Ba<sub>2</sub>Mg<sub>3</sub>Pt<sub>2</sub> [C2/m] / r2SCAN / 46 component of the elastic stiffness tensor in Voigt notation 1.7 GPa
Br<sub>8</sub>Co<sub>2</sub>CsY [C2/m] / r2SCAN+U+rVV10 / V<sub>zz</sub>(Cs) -5.46 ×10²¹ V/m² / asymmetry parameter η of the Cs EFG tensor 0.99 / magnitude of the Cs quadrupole coupling constant 0.453 MHz / highest Cs NQR frequency 0.087 MHz / V<sub>zz</sub>(Y) -1.56 ×10²¹ V/m² / asymmetry parameter η of the Y EFG tensor 0.00